According to r2SCAN on HSE06 geometries, substitutional Co on the Al site in wurtzite AlN (P6_3mc) (charge -1, spin 3/2, about C3v symmetry, nucleus: N with 3 Al at 1.84 Å and 1 Co at 2.03 Å, 2.03 Å from the atom with the most spin) (remark: in a test radical the isotropic part was over 25% off the all-electron value) has an isotropic part of the nitrogen-14 hyperfine tensor of 4.71 MHz and a ¹⁴N anisotropic hyperfine constant b (A∥ = a + 2b) of 0.95 MHz.
According to r2SCAN on HSE06 geometries, substitutional Co on the B site in BN (F-43m) (charge +1, spin 1/2, about Cs symmetry, nucleus: N with 3 B at 1.52 to 1.56 Å and 1 Co at 1.74 Å, 1.74 Å from the atom with the most spin) (remark: in a test radical the isotropic part was over 25% off the all-electron value) has an isotropic part of the nitrogen-14 hyperfine tensor of 11.9 MHz and a ¹⁴N anisotropic hyperfine constant b (A∥ = a + 2b) of 8.68 MHz.